{"compound": "NH2/NH-terminated amorphous Si3N4 (4.3 NH2/nm², 4.3 NH/nm²)", "system": "reaction N-H* + MoO2Cl2 → N-MoO2Cl* + HCl at a full inhibitor layer of methanesulfonic acid (bound by MeSO3H + NH2* → CH3SO3* + NH3; 3.4 per nm²), 1.16 nm² cell, gas at 10 Pa", "method": "transition-state theory on r2SCAN+rVV10", "remark": "not checked against measurements; its edge-sharing tetrahedra may be unusually reactive; one patch of a glass that a learned potential made; the slab has a lower form; with estimated vibrations", "Arrhenius activation energy of the reaction from the adsorbed state (400 °C) [eV]": 1.71, "log10 of the prefactor of the reaction from the adsorbed state in s⁻¹ (400 °C)": 13.2, "log10 of the rate constant of the reaction from the adsorbed state in s⁻¹ (400 °C)": 0.4, "log10 of the reverse rate constant in s⁻¹ (400 °C)": 6.1, "log10 of the reaction probability per collision (400 °C)": -11.3}
{"compound": "clean (0001) surface of ruthenium", "system": "reaction C2H5O* + H2O → EtOH + OH* at a full inhibitor layer of ethanol (bound by EtOH → C2H5O* + ½ H2; 5.7 per nm²), 1.57 nm² cell, gas at 10 Pa", "method": "transition-state theory on optB88-vdW//r2SCAN+rVV10", "remark": "r2SCAN+rVV10 missed its lab check on layers' densities and losses; a barrierless path may exist; includes a rearrangement of the surface", "Arrhenius activation energy of the reaction from the adsorbed state (250 °C) [eV]": 0.14, "log10 of the rate constant of the reaction from the adsorbed state in s⁻¹ (250 °C)": 11.3}
{"compound": "non-crystalline SiO2 with 4.1 surface OH groups per square nanometer", "system": "reaction O-H* + SiMe2(C2H4CF3)(NMe2) → O-SiMe2(C2H4CF3)* + HNMe2 (SiMe2(C2H4CF3)(NMe2) = (dimethylamino)dimethyl(3,3,3-trifluoropropyl)silane), 1.45 nm² cell, gas at 10 Pa", "method": "transition-state theory on optB88-vdW//r2SCAN+rVV10", "remark": "r2SCAN+rVV10 missed its lab check on sticking probabilities; one patch of a glass that a learned potential made; the saddle may be that of another motion; the slab has a lower form", "Arrhenius activation energy of the reaction from the adsorbed state (250 °C) [eV]": 0.69, "log10 of the rate constant of the reaction from the adsorbed state in s⁻¹ (250 °C)": 5.0, "log10 of the reverse rate constant in s⁻¹ (250 °C)": -0.1, "log10 of the reaction probability per collision (250 °C)": -1.9}
{"compound": "non-crystalline HfO2 with 6.7 surface OH groups per square nanometer", "system": "reaction O-H* + HfCl4 → O-HfCl3* + HCl at a full inhibitor layer of 3-hexyne (bound by hexyne + H* → C6H11*; 2.5 per nm²), 1.19 nm² cell, gas at 10 Pa", "method": "transition-state theory on ωB97M-V//r2SCAN+rVV10", "remark": "not checked against measurements; includes a rearrangement of the surface; one patch of a glass that a learned potential made; with estimated vibrations", "Arrhenius activation energy of the reaction from the adsorbed state (250 °C) [eV]": 1.37, "log10 of the rate constant of the reaction from the adsorbed state in s⁻¹ (250 °C)": -0.1, "log10 of the reverse rate constant in s⁻¹ (250 °C)": 11.0, "Arrhenius activation energy of desorption of the gaseous product (250 °C) [eV]": 0.16, "log10 of the rate constant of desorption of the gaseous product in s⁻¹ (250 °C)": 12.7, "log10 of the reaction probability per collision (250 °C)": 0.0}